We ran GLLB-SC on Br2 Cl4 Pb3 (P$\bar{3}$m1, #164) and found that its effective mass of electrons is 0.51 m0.
When Mn1 Ni1 O8 S2 (P$\bar{3}$m1, #164) is calculated with PBEsol+U (remark: doubtful), the effective mass of electrons is 5.55 m0.